DFT results

- rhombohedral intermetallic ZrTiVMn3 [R3m, No. 160], (0001) surface plane: r²SCAN surface energy γ 2.35 J m⁻²